Simulation summary

| Formula | Space group | Theory | Conduction-band effective mass [m_0] |
|---|---|---|---|
| CdHgZn3Te5 | R3m | r2SCAN meta-GGA | 0.08 |